crystal  case  theory  ionisation energy [eV]
MoTe2  sheet, two layers, turned 180°, Te over Te  PBE+D3(BJ)  4.84